Calculations on tetragonal V$_7$Os in I4/mmm with r2SCAN yield a density of 8.58 g/cm³, an energy above competing phases of -4 meV/atom, a cohesive energy of 5.33 eV/atom and a states at Fermi level of 1.02 per eV per atom. With r²SCAN+rVV10, we obtain for monoclinic Ag$_2$HgSnTeSe$_3$ in Cm a density of 6.47 g/cm³, an energy above competing phases of 33 meV/atom, a cohesive energy of 2.87 eV/atom and a states at Fermi level of 0.01 per eV per atom.